DFT results

TiN(111), with a full layer of O in the places of the next N, and H on one O in three, carrying the product of O-H* + Ru(EtCp)2 → O-Ru(EtCp)* + EtCpH, H2 adsorbed, 0.93 nm² surface unit cell, gas-phase pressure of 10 Pa by transition-state theory on optB88-vdW//r2SCAN+rVV10 (remark: not checked against measurements; the precursor's own reaction is doubtful; the reference surface relaxed to a lower form) → log10 of the equilibrium fractional coverage by the intact molecule at 250 °C, ignoring reactions -6.9